Compound & Symmetry & Case & Method & Remark & IP [eV] & lab value \\
\hline
WSTe & - & In substituting for W (6-fold site) in a sheet, 1 in 12 & HISS & doubtful & 5.40 & - \\
BaAs2Te2Se6 & P-1 & (110) surface, 4.3 Å film & vdW-DF-cx & - & 4.54 & - \\
ScCsGeBr6 & P312 & (11-20) surface plane, 3.5 Å film & SG4 & - & 6.23 & - \\
InRuO4 & P2/c & (010) surface plane, 11.4 Å film & HSE06 & not the ground state & 6.66 & - \\
LiSbS & P2_1/m & (100) surface plane, 8.8 Å film & TASK & - & 4.61 & - \\
PtSrH4 & Immm & (001) surface plane, 10.5 Å film & vdW-DF3-opt1 & - & 6.09 & - \\
WMg3N3 & Cmcm & (001) surface plane, 4.4 Å film & PBEsol & - & 2.99 & - \\
MgHg2Te3 & Cc & (010) surface, 20.6 Å film & HSE06 & - & 5.53 & - \\
SnPbSSe & R-3m & (10-10) surface plane, 4.8 Å film & r²SCAN & doubtful: a label or description may not fit the structure that was computed & 4.99 & - \\
PbS (lead sulfide) & P2_1/m & (010) surface plane, 6.0 Å film & EV93 & - & 4.88 & PbS (Fm-3m): ionisation energy 5 eV (photoemission threshold) \\
MgZrO3 (magnesium zirconate) & R-3 & (11-20) surface plane, 10.7 Å film & OFR2 & - & 6.21 & - \\
TaMg2N3 & C2/c & (110) surface plane, 14.9 Å film & HSEsol & - & 4.90 & - \\
Sr2BaO3 & Immm & (100) surface plane, 3.7 Å film & r²SCAN & - & 3.18 & - \\
ordered Sn0.8Ge0.2Te & I4 & (100) surface plane, 4.9 Å film & PBEsol & - & 4.28 & - \\
RaFAt & P4/nmm & (101) surface, 8.3 Å film & HSE06 & - & 4.61 & - \\
Y3LaS6 & P2_1/m & (010) surface plane, 7.9 Å film & PBEsol & - & 5.56 & - \\
CmCl3 & P6_3/m & (10-10) surface plane, 19.1 Å film & HSE06 & - & 8.49 & - \\
Pb3Se2Te & P-3m1 & (11-20) surface plane, 4.4 Å film & HSE06 & - & 5.18 & - \\
Cu2USr2S5 & C2/m & (010) surface plane, 3.9 Å film & HSE12 & - & 5.09 & - \\
ordered InP0.8Sb0.2 & Cm & (010) surface plane, 4.2 Å film & HSE06 & - & 5.65 & - \\
CrBa3N3 & P6_3/m & (0001) surface plane, 5.4 Å film & HSE06 & doubtful: this k-mesh is coarse for a metal & 1.96 & - \\
Sn4AuSb3 & Pmn2_1 & (010) surface plane, 8.0 Å film & HSE06 & - & 4.83 & - \\
ordered LaAs0.5Sb0.5 & P6_3/mmc & (11-20) surface plane, 8.8 Å film & WC & - & 3.13 & - \\
TlNa2PS4 & I-42m & (100) surface plane, 10.6 Å film & r²SCAN & - & 5.78 & - \\